Calculated properties

Zr₅SnSb₂ (No. 15), point defect Zn(Sn), 1 in 4 by N12 (remark: doubtful: it includes the strain energy of another functional's geometry) → substitution energy 0.39 eV
AgAl₇ (No. 166), point defect Ga(Al) (site 1 of 4), 1 in 28 by SevenNet-l3i5 (machine-learned potential) → substitution energy 0.01 eV
Sc₂Pd₃Al (No. 164), point defect In(Al), 1 in 8 by HSE06 hybrid DFT → substitution energy 0.25 eV
Hf3ZrSe3Te5 (P3m1), Bi substituting for Te (site 1 of 5), 1 in 20 by HSE06+D3(BJ) → substitution energy 1.74 eV
Mg₄Au₂Sn (No. 166), point defect Pb(Sn), 1 in 4 by MACE-MPA-0 (machine-learned potential) → substitution energy 0.27 eV
VSb₂Se₄ (No. 2), point defect Ti(V) (site 1 of 2), 1 in 4 by MACE-MPA-0 (machine-learned potential) (remark: doubtful: it includes the strain energy of another functional's geometry) → substitution energy -0.95 eV
NaH3N2C2O3 (P21/m), F substituting for O (site 1 of 3), 1 in 12 by DFT-LDA (remark: doubtful: it includes the strain energy of another functional's geometry) → substitution energy 0.38 eV
ordered Mg₀.₁₂₅Cd₀.₈₇₅Te (No. 160), point defect Se(Te) (site 2 of 8), 1 in 24 by DFT-LDA (remark: doubtful: it includes the strain energy of another functional's geometry) → substitution energy -0.42 eV